SevenNet-0+D3(BJ) (machine-learned potential) run on CsRbSnBr₂I₄ in Cm (remark: doubtful: the cell and its end members may not have kept one structure) finished: energy of mixing from Cs2SnBr2I4 and Rb2SnBr2I4 in the Imm2 structure = 0.279 meV/atom